DFT results

| Compound | Space group | Case | Method | Remark | Result |
|---|---|---|---|---|---|
| WN (tungsten nitride) | Pm-3m, #221 | K on the W site (K_W), Δμ_i ≤ 0 and vacancy E_f ≥ 0 as the only bounds on the rich limits, no limits from other compounds | optB86b-vdW on r2SCAN geometries | not checked against measurements | defect formation energy of dissolved K, W-rich chemical potentials, bulk K reference 7.30 eV; defect formation energy of dissolved K, N-rich chemical potentials, bulk K reference 6.21 eV |
| the gas-phase oxidative addition RhCp + H2S → RhHCp(SH) | - | - | ωB97M-V//ωB97X-D3(BJ) | this method missed its lab check on activation energies; spin-contaminated | activation enthalpy ΔH‡ at 298 K for the singlet pathway from isolated reactants -53.7 kJ mol⁻¹ |
| reaction Rh(acac)(cod)* → Rh(acac)* + cod* on Rh(111) precovered with 1.3 acac per nm² | - | 1.57 nm² cell, acac: acetylacetonate, cod: 1,5-cyclooctadiene | rev-vdW-DF2 | this method missed its lab check on clean surfaces' barriers; the clean surface's value is doubtful; it binds differently on the clean surface | ΔΔE_TS (covered − clean, each vs. gas phase) 1.03 eV |
| tetragonal (P42/nmc) HfO2 with Be on 3.12% of the cation sites and compensating vacancies on 1.56% of the O sites | - | clamped to the polar phase's (111) plane at -2% biaxial strain, in its own lowest orientation, one quasi-random Hf31BeO63 cell | GGA-PBEsol | the same calculation in r2SCAN+rVV10 missed its lab check; the tetragonal cell is distorted, and is tetragonal only on average | one third of the trace of the static dielectric tensor at fixed strain 29.4; zero-frequency out-of-plane permittivity, strain-clamped, with the fourfold axis roughly 55° from the film normal 31.2; smallest principal value of ε_r^S (static) 20.2; intermediate principal low-frequency dielectric constant at constant strain, ionic plus electronic 33.9; highest principal component of the static clamped-strain permittivity 34.2 |